Computed values

## monoclinic SiO₂ (silicon(IV) oxide) (No. 9), antimony-for-silicon substitution (site 2 of 2), 1/12 substitution
rev-vdW-DF2 results
remark: doubtful: it includes the strain energy of another functional's geometry
substitution energy: 6.17 eV

## triclinic Hg₆SSe₅ (No. 1), bromine-for-selenium substitution (site 5 of 5), 1/10 substitution
r2SCAN+SOC results
remark: doubtful: it includes the strain energy of another functional's geometry
substitution energy: -0.11 eV

## GdNbO4 (C2/c), Br substituting for O (3-fold site), 1 in 16
MS-PBEl results
remark: doubtful: it includes the strain energy of another functional's geometry
substitution energy: 5.39 eV

## hexagonal AlCo₄La (No. 187), zinc-for-aluminum substitution, 1/6 substitution
DFT (PBEsol) results
substitution energy: 0.56 eV